Simulation summary

According to DFT (r2SCAN), trigonal intermetallic NiAgBi₂ in P3̄m1 has a mean Bader charge (Ni) of -0.21 e, a mean Bader charge (Ag) of -0.10 e and a mean Bader charge (Bi) of 0.15 e.